Calculated properties

crystal	symmetry	system	theory	remark	result
Bi4Mg5Sr	P-3m1	holes	r2SCAN + spin-orbit coupling	The undoped crystal's own electrons and holes change the coefficient by 10 μV/K or more up to 10¹⁹ per cm³ at 300 K, up to 10²⁰ at 600 K and up to 10²⁰ at 900 K, and the second set's often at heavier doping and lower temperature too. Those values, of which some even have their sign reversed, hang on the gap, and on giving electrons and holes the same relaxation time. r2SCAN usually makes a gap too narrow. HSE06 gives these bands no gap	S (300 K, doping 1e+18 cm⁻³) -22 μV K⁻¹
Pt9Pd2V	P4/mmm	-	r²SCAN	-	mean spins by Hirshfeld partitioning (V) 1.36 μB